First-principles data

Within r²SCAN on HSE06 geometries, V_{P}–C_{P} in InP (charge +1, spin 1/2, about Cs symmetry, nucleus: In with 3 P at 2.53 to 2.54 Å, with the most spin) (remark: this charge is never the stable one) is found to have a net spin on the atom (in its Voronoi cell) of 0.276 electrons.

Within RPBE//rev-vdW-DF2, the dissociation of adsorbed C2H2 into adsorbed CHC and H on Ir(100) (remark: not checked against measurements) is found to have a reaction energy (each species adsorbed separately) of 0.26 eV.

Within r²SCAN-D4/SMD//B3LYP-D4, aqueous-phase scission of the germanium–oxygen bond in Ge(OH)-OGeOH (a molecular model for GeO) by the F⁻ ion (3 added explicit waters, c(etchant) = 1 mol/L, along the associative path) (remark: this method missed its lab check) is found to have a Gibbs energy of the reactant complex relative to the separated reactants (25 °C) of 15.5 kJ/mol, a Gibbs energy of the first intermediate relative to the separated reactants (adduct, 25 °C) of -5.4 kJ/mol, a Gibbs energy of the second transition state relative to the separated reactants (2 H transfers, 25 °C) of 2.5 kJ/mol, a Gibbs energy of the second intermediate relative to the separated reactants (adduct, 25 °C) of -2.0 kJ/mol, a Gibbs energy of the third transition state relative to the separated reactants (2 H transfers, 25 °C) of -1.1 kJ/mol and a Gibbs energy of the third intermediate relative to the separated reactants (adduct, 25 °C) of -8.1 kJ/mol.

Mo_{In}–Ga_{In} in c-In2O3 (charge +1, spin 1, on the In site with 6 O at a mean 2.18 Å and the In site with 6 O at a mean 2.19 Å, about C1 symmetry, nucleus: Mo with 6 O at 2.00 to 2.17 Å, part of the defect and with the most spin) was studied in r²SCAN on HSE06 geometries (remark: not checked against measurements), where its quadrupole coupling eQVzz/h of ⁹⁵Mo equals 6.97 MHz.

Within r²SCAN+rVV10, the etch step *Ru + *OH + HF(g) → *Ru-F + H2O(g) (HF turning OH into H2O; once the site has reacted with 1 HF) on bare RuO2(110) (1.18 nm² cell) (remark: not checked against measurements; no saddle was found; r2SCAN+rVV10's magnetism here may be an artefact; the barrier from the intact adsorbed state is unknown) is found to have an activation barrier (from the start of the path) of 0.00 eV.

The band of the C-O stretch of O bonded to C and Hf (mixed with the Si-O stretch of O bonded to Hf and Si; the lower in wavenumber of 2 such; one mode per cell) at the reacting site after the step O-HfCl3* + iPrOH → O-HfCl2(OiPr)* + HCl (earlier: HfCl4 binds at O-H and loses Cl as HCl) on SiO2(101) (α-cristobalite, 4.9 single silanols/nm²) (A_cell = 1.6 nm²) was studied in r²SCAN+rVV10 (remark: such values missed their lab check in r2SCAN+rVV10; the product may have lower forms), where its harmonic wavenumber equals 1029 cm-1.

Within rev-vdW-DF2, CH3CH2I* on Rh(111) at an EtCp precoverage of 1.9 nm⁻² (lateral cell area: 1.57 nm²) is found to have a shortest bond from adsorbate I to surface Rh of 2.67 Å, a longest C-H bond length within the adsorbate of 1.11 Å, a C-C bond length within the adsorbate of 1.50 Å and a C-I bond length within the adsorbate of 2.29 Å.

the [VO(C3H2O4)(H2O)3] species in an aqueous medium (distorted octahedral, doublet, ligand bound by 2 carboxyl O; ligand, in any protonation state: malonate) was studied in B3LYP-D4/C-PCM with no outer waters, where its O-H bond length of the most positive H equals 0.972 Å, its zero-point energy equals 348.2 kJ/mol and its coordination number of V equals 6.

The Hf_{Ga} defect in GaP (N↑ − N↓ equivalent to 0 μB at q = +1 and 1 μB at q = 0) was studied in DFT (r2SCAN) (remark: from an extrapolated curve; such barriers missed their lab check, and real ones can be far lower), where its classical capture barrier from the configuration-coordinate curves (electron capture at charge +1) equals 0.75 eV.

Within r²SCAN ΔSCF on r²SCAN+rVV10 geometries, an N atom (bonded to C and Mo, and to 2 Ru of the surface) of intact adsorbed Mo(NtBu)2(NMe2)2 on (2×2)-O/Ru(0001) (0.25 ML, hcp hollow) (adsorption density 0.57 nm⁻²) (remark: its lab check passed, but had no case like this) is found to have a core-level N 1s binding energy (from the Fermi level, calibrated to one measured line) of 397.43 eV.

One triplet O2 molecule in a-ZrO2 (most stable location in one simulation box, center-to-nearest-atom distance in undisturbed glass: 2.18 Å, shortest O···O contact: 2.39 Å) was studied in r²SCAN on r²SCAN+rVV10 geometries (remark: not checked against measurements; a learned potential made the glass; the search can miss sites where the gas takes an electron or reacts), where its solution energy (from the free gas, negative if bound) equals 1.03 eV.

Within HSE06 ΔSCF, a Si atom (bonded to 1 H at 1.65 Å, 3 Si at 2.32 to 2.34 Å and 1 Ge at 2.58 Å; bonded to the added H; 6.6 Å into the Si0.5Ge0.5 from the interface) at interstitial H (charge -1; 7.5 Å into the Si0.5Ge0.5 from the interface) in a stack of fully strained Si0.5Ge0.5 on Si(001) (remark: atoms' shifts narrowly missed their lab check; one small model of the interface; the frozen core made Si's shifts 12% too large in test molecules) is found to have a core-level Si 2p binding-energy shift (relative to the mean line inside the Si0.5Ge0.5 without the defect) of -0.46 eV.

the H interstitial near the interface between HfO2/SiO2 and Si0.75Ge0.25(001) strained to Si (1.4 Å into the amorphous SiO2 from interface 1, the upper (001) face of Si0.75Ge0.25 against SiO2, bonded to 2 Si at charge +1, bonded to 1 Si at charge -1, Fermi level at the VBM of Si0.75Ge0.25, against H2 molecules) was studied in hybrid DFT (HSE06) (remark: one site in one model; its rebonding leaves an atom further out short of a bond; not checked against measurements), where its formation energy (charge 0) equals 1.08 eV and its formation energy (charge -1) equals 1.72 eV.

An Al atom (bonded to 5 O at 1.76 to 2.08 Å; 3.6 Å from the defect's centre; 4.5 Å into the amorphous Al2O3 from the interface) at an O vacancy (charge +2; 3.5 Å into the amorphous Al2O3 from the interface) in a stack of (001)Ge/Al2O3 structure was studied in PBEsol ΔSCF on HSE06 geometries (remark: atoms' shifts narrowly missed their lab check; one small model of the interface; includes a wider rearrangement of the stack; the frozen core made Al's shifts 12% off in test molecules), where its core-level Al 2p binding-energy shift (relative to the same atom without the defect) equals 1.63 eV, its initial-state part of the Al 2p shift (relative to the same atom without the defect) equals 1.62 eV and its final-state (screening) part of the Al 2p shift (relative to the same atom without the defect) equals 0.01 eV.

An F atom (in a molecule with no bond to the surface; bonded to C; one of 8 alike) of intact adsorbed octafluorocyclobutane on amorphous Al2O3 with a surface OH density of 7.2 nm⁻² (adsorption density 0.90 nm⁻²) was studied in r²SCAN ΔSCF on r²SCAN+rVV10 geometries (remark: its lab check passed, but had no case like this; one small patch, and a learned potential made the glass; the surface is metastable, as it has a lower form; a bond of the surface opens), where its core-level F 1s binding energy (from the vacuum level of the adsorbate-free surface, calibrated to one measured line) equals 693.40 eV.

wurtzite GaN co-doped with Li (8.33% of cation sites) and P (8.33% of cation sites) (zero external stress, single Ga40Li4P4N48 SQS cell, concerted ferroelectric switching via layered hexagonal geometry) was studied in HSE06 on r²SCAN+rVV10 geometries, where its theoretical band gap (at the transition state) equals 2.28 eV.